Computed values

## Al(Me-amd)(CH3) adsorbed on Al/Ru-terminated RuAl(110), Me-amd: N,N'-dimethylacetamidinate
RPBE//rev-vdW-DF2 results
remark: the same calculation in rev-vdW-DF2 missed its lab check
reaction energy to form it from solid aluminum and gaseous CH4, NH3 and H2: 4.38 eV

## AlHF adsorbed on Al-terminated D023-ZrAl3(110)
r2SCAN+rVV10//rev-vdW-DF2 results
remark: the same calculation in rev-vdW-DF2 missed its lab check
formation energy with respect to solid Al and gas-phase HF: -2.16 eV

## V_O defect in the interface region of SiO2 on Si(110), 2.4 Å deep in amorphous SiO2 measured from interface 1, site bonded to 2 Si atoms, Fermi level at the VBM of Si, O2 molecules as reservoir
HISS results
remark: one site in one model; not checked against measurements
E_form(q = +1): 8.05 eV
E_form(q = 0): 5.96 eV

## interstitial O in amorphous In-Ga-Zn oxide (In:Ga:Zn = 10:1:1), at a site where it rests at charge 0 as a peroxide ion, with O bonded to In at 2.12 Å, Ga at 2.15 Å, and O bonded to In at 2.17 Å, In at 2.18 Å, Fermi level at the conduction band minimum, against ½O2
HSE06 (relaxed in HSE06) results
remark: a learned potential made the glass; not checked against measurements, and a related check on crystals missed; one site in one model; includes a lasting rearrangement of the glass
E_form, charge state -2: -0.64 eV

## CH3N(CH3)CH2CH2 adsorbed on Al-terminated Ni2Al3(10-11)
r2SCAN+rVV10//rev-vdW-DF2 results
remark: the same calculation in rev-vdW-DF2 missed its lab check
formation energy (gas-phase references: CH4, NH3, H2): 2.15 eV

## Si-site Sb near the boundary between SiO2 and polar-face 4H-SiC, 1.3 Å into the 4H-SiC from interface 2, the C face, (000-1), of 4H-SiC against SiO2, at a site bonded to 4 C, Fermi level at the VBM of 4H-SiC, against rhombohedral Sb and Si
DFT (r2SCAN) results
remark: one site in one model; includes a wider rearrangement of the stack; not converged with the cell's size; not checked against measurements
E_form(q = -1): 6.04 eV

## Ru/Si-terminated CsCl-type RuSi(110) precovered with 14.4 Si per nm², with SiHCl2 adsorbed, 0.97 nm² surface supercell
r2SCAN+rVV10//rev-vdW-DF2 results
remark: the same calculation in rev-vdW-DF2 missed its lab check on clean surfaces
formation energy (gas-phase references: HCl, SiH4, H2): -2.18 eV
ΔE_ads relative to the clean surface (positive = weaker adsorption): 1.10 eV

## Rh–(cyclic C(CHCH3)CHCHCHCH) fragment on the Rh(100) surface
rev-vdW-DF2 results
remark: this method missed its lab check; an adsorbate's ring lies on the surface, and has nearly left its metal
formation energy E_f with respect to solid rhodium and gaseous CH4 and H2: 5.22 eV

## interstitial N near the interface of HfO2/SiO2 on Si(001) (model 2), 0.3 Å into the amorphous SiO2 from interface 3, the second interface of SiO2 with HfO2, bonded to 1 Hf + 1 O + 1 Si at charge 0, bonded to 1 O + 2 Si at charge -1, Fermi level at the VBM of Si, against N2 molecules
hybrid DFT (HSE06) results
remark: one site in one model; its depth differs with its charge; not checked against measurements
E_form(q = -1): 3.23 eV

## SiH3SiH2SiH2 adsorbate on delta-Ni2Si(100) indexed with b < a < c, Ni termination, precovered with PF3 at 2.9 nm⁻², 1.05 nm² surface supercell
RPBE//rev-vdW-DF2 results
remark: the same calculation in rev-vdW-DF2 missed its lab check on clean surfaces; the layer rearranges into a higher form than its reference, and a lower one may exist; an adsorbate has partly split
ΔE_f [SiH4(g)/H2(g) reference]: -1.07 eV
ΔE_ads relative to the clean surface (positive = weaker adsorption): 1.42 eV

## Ir(CH2CH)_ads on iridium (100)
optB88-vdW//rev-vdW-DF2 results
remark: the same calculation in rev-vdW-DF2 missed its lab check
formation energy E_f with respect to solid iridium and gaseous CH4 and H2: 1.94 eV

## CCHCC adsorbed on the Al/Cu-terminated (101) surface of θ-CuAl2
RPBE//rev-vdW-DF2 results
remark: the same calculation in rev-vdW-DF2 missed its lab check
ΔE_f [CH4(g)/H2(g) reference]: 8.45 eV

## C2H5* on PF3-precovered Ru(0001), 2.9 PF3 nm⁻², 1.02 nm² surface supercell
rev-vdW-DF2 results
remark: this method missed its lab check on clean surfaces
ΔE_f [CH4(g)/H2(g) reference]: 0.69 eV
ΔE_ads relative to the clean surface (positive = weaker adsorption): -0.05 eV

## atomic H coadsorbed with acetylacetonate on Mo(321) (acac preadsorbed at 1.8 per nm²), 1.67 nm² cell, acac: acetylacetonate
r2SCAN+rVV10//rev-vdW-DF2 results
remark: the same calculation in rev-vdW-DF2 missed its lab check on clean surfaces; the layer has a lower arrangement that the search missed
formation energy referenced to gas-phase H2: -1.11 eV

## nickel silicide NiSi2 (Fm-3m), neutral V_Ni, Δμ_i ≤ 0 and vacancy E_f ≥ 0 as the only bounds on the rich limits, no limits from other compounds
RPBE on r2SCAN geometries results
remark: not checked against measurements
formation energy in the Ni-rich limit: 2.22 eV
formation energy in the Si-rich limit: 1.28 eV

## near-interface H_i at the GaN(0001)/Al2SiO5 interface, 1.8 Å into the GaN from interface 1, the Ga face, (0001), of GaN against Al2SiO5, bonded to 1 N at charge +1, bonded to 1 Ga at charge -1, Fermi level at the VBM of GaN, against H2 molecules
HISS results
remark: one site in one model; its depth differs with its charge; not checked against measurements
E_form(q = -1): 4.67 eV

## F_O defect in a-In-Ga-Zn-O with a cation ratio of In:Ga:Zn = 2:1:2, in place of an O atom that was bonded to Ga at 1.78 and 1.91 Å and In at 2.15 Å, Fermi level at the bottom of the conduction band, with 1/2 F2 and 1/2 O2 as references
DD-PBE0 results
remark: a learned potential made the glass; not checked against measurements; one site in one model
E_form, charge state +1: -0.97 eV

## dmap adsorbed on Al/Ni-terminated NiAl(110) precovered with 5.3 Al(CH3) per nm², 0.94 nm² cell, dmap: 1-dimethylamino-2-propoxide
r2SCAN+rVV10//rev-vdW-DF2 results
remark: the same calculation in rev-vdW-DF2 missed its lab check on clean surfaces; an adsorbed state may be short-lived
formation energy (gas-phase reference states: CH4, H2O, NH3, H2): 4.47 eV
ΔE_ads relative to the clean surface (positive = weaker adsorption): 1.08 eV

## near-interface germanium interstitial in HfO2/SiO2/strained Si0.75Ge0.25(001) (lattice-matched in plane to Si), 1.4 Å into the amorphous SiO2 from interface 4, the lower (001) face of Si0.75Ge0.25 against SiO2, bonded to 3 O at charge +2, bonded to 1 H + 1 O + 2 Si at charge 0, Fermi level at the VBM of Si0.75Ge0.25, against Ge
DFT (r2SCAN) results
remark: one site in one model; not checked against measurements
E_form(q = +2): 2.91 eV

## atomic O adsorbed on Al/Co-terminated CoAl(110) precovered with 6.6 CO per nm², 0.91 nm² cell
optB88-vdW//rev-vdW-DF2 results
remark: the same calculation in rev-vdW-DF2 missed its lab check on clean surfaces
ΔE_f [H2O(g)/H2(g) reference]: -1.22 eV
ΔE_ads relative to the clean surface (positive = weaker adsorption): -0.30 eV

## SiH3SiH2 adsorbed on Si-terminated IrSi(011) (axes b < a < c) precovered with 2.5 CH2CHCH2 per nm², 1.57 nm² surface supercell
optB88-vdW//rev-vdW-DF2 results
remark: the same calculation in rev-vdW-DF2 missed its lab check on clean surfaces
ΔE_f [SiH4(g)/H2(g) reference]: -1.52 eV

## Sn_Ga point defect close to the interface of amorphous Al2O3 on amorphous InGa3Zn2O8, 1.1 Å into the amorphous InGa3Zn2O8 from interface 1, at a site bonded to 4 O, Fermi level at the VBM of amorphous InGa3Zn2O8, against grey Sn and α-Ga
DFT (r2SCAN) results
remark: one site in one model; not checked against measurements
E_form(q = +1): -0.64 eV

## a Ga vacancy near the interface of pseudomorphic Al0.25Ga0.75N on GaN(0001), 6.1 Å into the Al0.25Ga0.75N from interface 2, the N face, (000-1), of GaN against Al0.25Ga0.75N, at a site bonded to 4 N, Fermi level at the VBM of GaN, against α-Ga
hybrid DFT (HSE06) results
remark: one site in one model; the defect moves or rebonds away from this site; includes a wider rearrangement of the stack; not converged with the cell's size; a hybrid's energy for a metal is a doubtful reference; not checked against measurements
E_form(q = +4): 5.75 eV
E_form(q = +3): 5.72 eV

## vacant Ge site near the interface between a SiO2 layer and the underlying Si0.5Ge0.5(001) held at the in-plane lattice constant of Si, 2.1 Å within the Si0.5Ge0.5 at interface 1, 2×Ge + 2×Si bonds at the site, E_F = VBM(Si0.5Ge0.5), referenced to Ge
hybrid DFT (HSE06) results
remark: one site in one model; the defect moves or rebonds away from this site; includes a wider rearrangement of the stack; its rebonding leaves an atom further out short of a bond; not checked against measurements
E_form(q = 0): 1.75 eV

## oxygen interstitial close to the amorphous Al2O3/amorphous SiO2 interface, 0.7 Å into the amorphous SiO2 from interface 2, bonded to 1 Al + 1 Si at charge +1, bonded to 1 Al + 1 Si at charge -2, Fermi level at the VBM of amorphous Al2O3, against O2 molecules
hybrid DFT (HSE06) results
remark: one site in one model; the defect moves or rebonds away from this site; not checked against measurements
E_form(q = +1): 0.91 eV

## single H atom on the (111) facet of Al3Sc terminated by both Al and Sc, precovered with 10.3 H per square nanometre, 2.03 nm² surface supercell
RPBE//rev-vdW-DF2 results
remark: the same calculation in rev-vdW-DF2 missed its lab check on clean surfaces
formation energy referenced to gas-phase H2: 0.09 eV

## interstitial Cl near the interface of Si4O5N2 on Si(001), 0.1 Å into the Si from interface 2, bonded to 1 Si at charge +1, bonded to 1 Si at charge -1, Fermi level at the VBM of Si, against Cl2 molecules
HISS results
remark: one site in one model; includes a wider rearrangement of the stack; the defect moves or rebonds away from this site; not converged with the cell's size; not checked against measurements
E_form(q = -1): 1.34 eV

## CH3CH(CH3)NC(CH2)NCH(CH3)CH3 on Co/Si-terminated CoSi2(110)
optB88-vdW//rev-vdW-DF2 results
remark: the same calculation in rev-vdW-DF2 missed its lab check
formation energy (gas-phase references: CH4, NH3, H2): 5.59 eV

## adsorbed TaCl on Si-terminated TaSi2(10-12) carrying 5.2 pre-adsorbed Cl per nm², 1.53 nm² surface supercell
rev-vdW-DF2 results
remark: this method missed its lab check on clean surfaces; the layer rearranges into a higher form than its reference, and a lower one may exist
formation energy E_f with respect to solid tantalum and gaseous HCl and H2: -1.32 eV
ΔE_ads relative to the clean surface (positive = weaker adsorption): 0.36 eV

## SiHCl2 adsorbed on Si-terminated Mo3Si(110) precovered with 7.4 Br per nm², 1.35 nm² cell
RPBE//rev-vdW-DF2 results
remark: the same calculation in rev-vdW-DF2 missed its lab check on clean surfaces; an adsorbed state may be short-lived
formation energy (gas-phase references: HCl, SiH4, H2): 0.70 eV
ΔE_ads relative to the clean surface (positive = weaker adsorption): 2.72 eV

## V_O in a-Ga-Zn-O (Ga:Zn = 1:2), site-averaged (8 sites), O site coordinated by 1 Ga + 2 Zn, E_F = E_CBM, reference ½O2
hybrid DFT (HSE06) results
remark: a learned potential made the glass; not checked against measurements
E_form, charge state +2: 4.16 eV

## gallium interstitial close to the amorphous Al2O3/amorphous InGaZn4O7 interface, 1.0 Å into the amorphous InGaZn4O7 from interface 1, bonded to 5 O at charge +3, bonded to 3 O + 1 Zn at charge +1, Fermi level at the VBM of amorphous InGaZn4O7, against α-Ga
hybrid DFT (HSE06) results
remark: one site in one model; includes a wider rearrangement of the stack; the defect moves or rebonds away from this site; a hybrid's energy for a metal is a doubtful reference; not checked against measurements
E_form(q = +3): -7.80 eV
E_form(q = +2): -4.03 eV
E_form(q = +1): -1.99 eV